* rhombohedral barium strontium zirconium oxide BaSrZr2O6 in R3m: rigid-ion Morse (force field) (remark: doubtful) bulk elastic modulus 181 GPa
* Cd2Sn2SSeTe2 in R3m: DFT-PBEsol average volume per atom 26 Å^3/atom
* cubic SrGeS3 in Pm-3m: vdW-DF2 average volume per atom 25 Å^3/atom
* Ca2BiI in P4/mmm: WC bulk elastic modulus 34 GPa